Calculated properties

Formula & Case & Functional & Remark & ²H quadrupole coupling C_Q (eQV_zz/h) [MHz] & ηQ \\
\hline
a-InGaZnO4 cooled at a rate of 270 × 10¹² K/s & H atom (neighbours Zn at 1.67 Å (which has 3 O), In at 1.84 Å (5 O); nearest O at 2.54 and 2.57 Å) at interstitial H (charge -1; as H on metal; nearest metals Zn at 1.7 Å, In at 1.8 Å, Ga at 3.0 Å, Zn at 3.0 Å and Ga at 3.5 Å) & LAK on r2SCAN geometries & such values missed their lab check, which had only other elements; a learned potential made the glass; usually not the lowest form at this charge & 0.078 & 0.15 \\